1. low-density non-crystalline InGaZnO4 (mass density 5.24 g/cm³), Zn atom (bonded to 3 O at 1.80 to 2.04 Å), quenched sample no. 6, free of defects: HSE06 on r²SCAN geometries (remark: such values missed their lab check; a learned potential made the glass; the sign means little, as η is near 1) ⁶⁷Zn quadrupolar coupling constant C_Q -52.7 MHz